DFT results

r2SCAN run on alpha-quartz silicon(IV) oxide, C-Mg pair (C_Si–Mg_Si), charge -1, C1 symmetry, atom: the defect's C, with 3 O as neighbours finished: on-site force constant (stiffest axis, with all other atoms held) = 92.3 eV/Å², on-site force constant (middle axis, with all other atoms held) = 58.5 eV/Å², on-site force constant (softest axis, with all other atoms held) = 21.9 eV/Å²
r2SCAN run on ruthenium monoaluminide in Pm-3m, in compression along [111], other stresses relaxed (remark: past the first instability in r2SCAN) finished: strain energy (at 24% compressive strain) = 1862.2 meV/atom, strain energy (at 26% compressive strain) = 2352.7 meV/atom, strain energy (at 28% compressive strain) = 2951.7 meV/atom, strain energy (at 30% compressive strain) = 3684.7 meV/atom